Simulation summary

Q: What does r2SCAN on r2SCAN+rVV10 geometries give for a slab model of the tetragonal ZrO₂ (100) surface (P42/nmc, free-standing, 8 cation layers) (indexed on a 3.6 × 3.6 × 5.2 Å cell, with 4 H2O taken up on each face per 37 Å² cell) (remark: the same calculation in r2SCAN+rVV10 missed its lab check)?
A: The surface energy (mean of both faces, relative to the crystal and free H2O at 0 K) is -0.5 J/m2.

Q: What does one-shot HSE06 on r2SCAN+rVV10 orbitals and geometries give for the 10-cation-layer free-standing (112̄0) slab of hexagonal wurtzite GaN (P63mc) (with 3 H2O taken up on each face per 29 Å² cell) (remark: the same calculation in r2SCAN+rVV10 missed its lab check)?
A: The surface energy (mean of both faces, relative to the crystal and free H2O at 0 K) is -1.0 J/m2 and the energy change from the bare film (per H2O taken up, negative if favorable) is -1.702 eV.

Q: What does PBEsol on r2SCAN+rVV10 geometries give for an isolated slab with 8 metal-atom layers built from bulk ferroelectric Pca21 Hf₀.₅Zr₀.₅O₂ in the (011) orientation (polar axis c, Hf and Zr in alternate planes, at +3% biaxial strain, with 1 × (OH⁻ added on the positive face and H⁺ added on the negative face) per 40 Å² cell) (remark: not checked against measurements)?
A: The surface energy (mean of both faces, relative to the equally strained crystal and free H2O at 0 K) is 1.1 J/m2, the energy relative to the bulk monoclinic (P21/c) phase without strain and free H2O at 0 K is 467.6 meV per cation and the energy of the equally strained crystal that it was cut from relative to the bulk monoclinic (P21/c) phase without strain is 122.3 meV per cation.

Q: What does r2SCAN+rVV10//rev-vdW-DF2 give for the (112) surface of MoSi2 (space group I4/mmm) (outer planes as cut: Si/Si/Mo/Si at depths of 0.0/0.7/1.3/2.0 Å, axes: 3.2 × 3.2 × 7.9 Å) (remark: not checked against measurements)?
A: The surface energy (at mid-range chemical potentials) is 2.5 J/m2.

Task: estimate the PBEsol on r2SCAN+rVV10 geometries result for an isolated TiO₂(001) slab of 10 cation layers cleaved from bulk anatase (I41/amd) (bare) (remark: not checked against measurements).
Answer: surface energy (mean of both faces) 1.1 J/m2 and magnitude of the difference between its faces' vacuum levels 0.01 eV

Task: estimate the r2SCAN on r2SCAN+rVV10 geometries result for an unsupported 4-cation-layer slab model of the (112̄0) surface of α-Ga₂O₃ (corundum, R3̄c) (indexed on a 5.0 × 5.0 × 13.4 Å cell, bare) (remark: not checked against measurements; it may have no barrier to the lower form; only metastable).
Answer: surface energy (mean of both faces) 1.7 J/m2, energy relative to the bulk β (C2/m) phase 528.7 meV per cation and magnitude of the difference between its faces' vacuum levels 0.28 eV

Q: What does LDA on r2SCAN+rVV10 geometries give for a freestanding (100)-oriented film of rocksalt MgO (Fm-3m, 12 cation layers thick) (bare) (remark: not checked against measurements)?
A: The surface energy (mean of both faces) is 1.2 J/m2, the energy relative to the bulk rock salt (Fm-3m) phase is 108.9 meV per cation and the magnitude of the difference between its faces' vacuum levels is 0.00 eV.

Q: What does RPBE//rev-vdW-DF2 give for a (201)-oriented surface of NiSi (nickel monosilicide) (space group #62) (outer planes as cut: Si/Si/Ni/Si at depths of 0.0/0.3/0.6/0.8 Å, axes: 5.2 × 3.4 × 5.6 Å) (remark: not checked against measurements)?
A: The surface energy (at mid-range chemical potentials) is 1.8 J/m2.

Q: What does r2SCAN on r2SCAN+rVV10 geometries give for an unsupported 6-cation-layer slab model of the (112̄0) surface of α-Al₂O₃ (corundum, R3̄c) (indexed on a 4.8 × 4.8 × 13.0 Å cell, with 1 NH3 taken up on each face per 36 Å² cell) (remark: not checked against measurements)?
A: The surface energy (mean of both faces, relative to the crystal and free NH3 at 0 K) is 1.4 J/m2, the energy relative to the bulk α (corundum, R-3c) phase and free NH3 at 0 K is 260.4 meV per cation and the energy change from the bare film (per NH3 taken up, negative if favorable) is -1.956 eV.

Q: What does LDA on r2SCAN+rVV10 geometries give for the 10-cation-layer free-standing (112̄0) slab of hexagonal wurtzite AlN (P63mc) (with 3 HF taken up on each face per 27 Å² cell) (remark: not checked against measurements)?
A: The surface energy (mean of both faces, relative to the crystal and free HF at 0 K) is -2.2 J/m2, the energy relative to the bulk wurtzite (P63mc) phase and free HF at 0 K is -366.1 meV per cation and the energy change from the bare film (per HF taken up, negative if favorable) is -2.654 eV.

Task: estimate the RPBE//rev-vdW-DF2 result for a (011)-oriented surface of PtSi (platinum monosilicide) (space group #62) (outer planes as cut: Si2/Pt2/Pt2/Si2 at depths of 0.0/0.9/1.2/2.1 Å, axes: 5.7 × 3.6 × 6.0 Å) (remark: not checked against measurements).
Answer: surface energy 0.9 J/m2

Q: What does r2SCAN on r2SCAN+rVV10 geometries give for a free-standing (110) film of 10 cation layers cut from monoclinic (P21/c) HfO2 (bare) (remark: not checked against measurements)?
A: The surface energy (mean of both faces) is 1.7 J/m2, the energy relative to the bulk monoclinic (P21/c) phase is 393.7 meV per cation and the magnitude of the difference between its faces' vacuum levels is 0.00 eV.

Q: What does optB88-vdW//rev-vdW-DF2 give for a (110)-oriented surface of RhSi (rhodium monosilicide) (space group #62) (outer planes as cut: Si/Si/Rh/Rh at depths of 0.0/0.4/0.8/0.9 Å, axes: 5.6 × 3.1 × 6.4 Å) (remark: not checked against measurements)?
A: The surface energy (at mid-range chemical potentials) is 1.9 J/m2.

Q: What does LDA on r2SCAN+rVV10 geometries give for a free-standing (001) film of 3 cation layers cut from rutile (P42/mnm) SnO2 (bare) (remark: not checked against measurements)?
A: The surface energy (mean of both faces) is 2.4 J/m2, the energy relative to the bulk rutile (P42/mnm) phase is 2249.8 meV per cation and the magnitude of the difference between its faces' vacuum levels is 0.00 eV.

In the lab, Al (Fm-3m) shows a mean surface energy of 0.98 J/m² (crystal-vapor).
Task: estimate the r2SCAN+rVV10 on rescaled PBEsol geometries result for a (553)-oriented surface of Al (aluminium) (space group #225) (unreconstructed, vicinal to (111)) (remark: not checked against measurements).
Answer: surface energy 1.2 J/m2

Q: What does DFT (PBEsol) give for the (1 1 -2 10) surface of Co (cobalt metal) (space group #194) (unreconstructed, vicinal to (0001)) (remark: not checked against measurements)?
A: The surface energy is 2.9 J/m2.

Task: estimate the RPBE//rev-vdW-DF2 result for a (110)-oriented surface of Ni₂Si (dinickel silicide) (space group #62) (outer planes as cut: Ni/Si/Si/Ni at depths of 0.0/0.1/0.4/0.5 Å, axes: 5.0 × 3.7 × 7.0 Å) (remark: not checked against measurements).
Answer: surface energy (at mid-range chemical potentials) 1.8 J/m2

In the lab, Cu (Fm-3m) shows a mean surface energy of 1.67 J/m² (solid-vapour, used for boundary data at 1065 C).
Q: What does LDA on rescaled PBEsol geometries give for a (132)-oriented surface of Cu (copper) (space group #225) (unreconstructed, vicinal to (111)) (remark: not checked against measurements)?
A: The surface energy is 2.1 J/m2.

Q: What does RPBE//rev-vdW-DF2 give for a (110)-oriented surface of NiAl (nickel monoaluminide) (space group #221) (remark: not checked against measurements)?
A: The surface energy is 1.4 J/m2.

Task: estimate the RPBE//rev-vdW-DF2 result for a (101)-oriented surface of Al₃Ta (tantalum trialuminide) (space group #139) (outer planes as cut: Al/Al/Ta/Al at depths of 0.0/0.9/1.8/2.6 Å, axes: 3.8 × 3.8 × 8.6 Å) (remark: not checked against measurements).
Answer: surface energy (at mid-range chemical potentials) 1.7 J/m2

Q: What does RPBE on rescaled PBEsol geometries give for the (9 9 -2) surface of Ta (elemental tantalum) (space group #229) (unreconstructed, vicinal to (110)) (remark: not checked against measurements)?
A: The surface energy is 2.4 J/m2.